orthorhombic Rb$_{2}$CuBr$_{3}$Cl (space group Immm) by r2SCAN+U+rVV10 => spin polarisation of current -90 %
tetragonal CaIrAs (space group I4$_{1}$md) by r²SCAN => reflectance (450 nm) 49 %, reflectance (550 nm) 50 %, reflectance (633 nm) 46 %, reflectance (650 nm) 47 %
ThCr4Al8 (space group I4/mmm) by r²SCAN => bulk modulus 99 GPa
tetragonal TiNbSn$_{2}$Sb$_{2}$ (space group P4mm) by r²SCAN => resistivity times mean free path along worst axis 96.7 ×10⁻¹⁶ Ω m²